First-principles data

DFT (PBEsol) predicts that the (010) AgW₃ surface (space group Cmmm) (4.4 Å thick film) has a workfunction of 4.61 eV. DFT (PBEsol) predicts that the (001) TiTa₂C₃ surface (space group Immm) (18.8 Å thick film) has a workfunction of 3.83 eV. r2SCAN meta-GGA predicts that the (11-20) Al₃CuAg surface (space group P3m1) (8.4 Å thick film) has a workfunction of 4.49 eV. r2SCAN meta-GGA predicts that the (100) NiCoVSi₆ surface (space group I4mm) (5.4 Å thick film) (remark: doubtful: the cell's symmetry or starting geometry may have kept it from a lower structure) has a workfunction of 4.71 eV. DFT (PBE) gives the (110) NiRuHf₂ surface (space group Fm-3m) (4.5 Å thick film) a workfunction of 3.81 eV. vdW-DF-cx predicts that a (100) film of In₂Hg (thickness ≈ 9 Å, Zn substituted for the outermost Hg) has a workfunction of 3.72 eV. rSCAN gives the (100) surface of Ti2SiGe (space group Pmn21) (7.3 Å film) a workfunction of 4.03 eV. AM05 gives the (010) SnGe₄Si surface (space group Imm2) (4.1 Å thick hydrogen-passivated film) (remark: doubtful) a workfunction of 4.82 eV.